SrLaCu in Cmcm
functional: HSE
ΔH_f: -0.07 eV/atom

Y2CuAl in Fm-3m, no. 225
functional: rSCAN
density of states within about 0.2 eV of the Fermi energy: 0.675 states/eV per atom
Fermi-surface average of v_F: 3.115 10⁵ m/s

WZrGe2 in P-6m2, no. 187, lattice fixed to that of WTiGe2
functional: GGA-PBEsol
room-temperature resistivity: 17.1 μΩ·cm

Pb2MgS2Se in P-3m1, no. 164
functional: PET-OMAD-S (machine-learned potential)
ΔH_f: -0.80 eV/atom

Mn2FePd in Pmm2, no. 25, pressure: 4 GPa
functional: PET-OMat-S (machine-learned potential)
mean atomic volume: 11.7 Å^3/atom

LiYTe2 in R3m, no. 160
functional: LDA
mean atomic volume: 34.3 Å^3/atom

V6AlGe in Amm2, no. 38
functional: LDA
mean atomic volume: 13.0 Å^3/atom

PbIn4P4Se in R3m, no. 160
functional: GGA-PBEsol
theoretical VBM–CBM gap: 0.32 eV